Crystal & Space group & System & Method & Remark & Result \\
\hline
hydroxylated monoclinic HfO2(-111), with 2.3 terminal OH and 2.3 bridging OH per nm² & - & C atom (bonded to 3 H and C; one of 8 alike) of intact adsorbed Hf(OiPr)4, coverage 0.57 per nm² & r2SCAN on r2SCAN+rVV10 geometries & - & net Bader charge of the carbon atom in the ground state 0.03 e; final-state Bader charge of C, including the core-hole charge -1.12 e; adsorbate's uptake of Bader electrons in response to core ionisation (overstates the charge transfer) 0.12; CLS_max − CLS_min for C 1s over like atoms (initial state) 0.32 eV \\
clean Cu(111) & - & C atom (bonded to 3 H and C; one of 2 alike) of intact adsorbed SiH3(NEt2), surface concentration Γ = 1.14 nm⁻² & r2SCAN on r2SCAN+rVV10 geometries & the hole is probably overscreened in this small cell & final-state Bader charge of C, including the core-hole charge -1.13 e; adsorbate's uptake of Bader electrons in response to core ionisation (overstates the charge transfer) 0.47 \\
4H-SiC & - & Ag interstitial defect (Ag$_{\mathrm{i}}$), 4H polytype, charge +1, atom: C with 4 Si at 1.82 to 2.07 Å and 1 Ag at 2.11 Å, 2.1 Å from the defect & r²SCAN & - & net Bader charge on C in the ground state -2.50 e; C Bader charge variation ΔQ with respect to the perfect lattice 0.23 e \\
bare Ru(0001) & - & C atom (bonded to H and 2 C, and to Ru of the surface; one of 3 alike) of intact adsorbed ZrCp(NMe2)3, coverage 0.99 per nm² & r2SCAN on r2SCAN+rVV10 geometries & partly dissociated, with a bond stretched by over 18% & net Bader charge of the carbon atom in the ground state -0.14 e; final-state Bader charge of C, including the core-hole charge -1.17 e; adsorbate's uptake of Bader electrons in response to core ionisation (overstates the charge transfer) 0.89; CLS_max − CLS_min for C 1s over like atoms (initial state) 0.16 eV \\
α-quartz SiO$_{2}$ & #154 & C–Li defect pair (C$_{\mathrm{O}}$–Li$_{\mathrm{i}}$), charge -1, atom: C with 3 Si at 1.75 to 1.77 Å, part of the defect & r²SCAN & - & net Bader charge on C in the ground state -2.73 e \\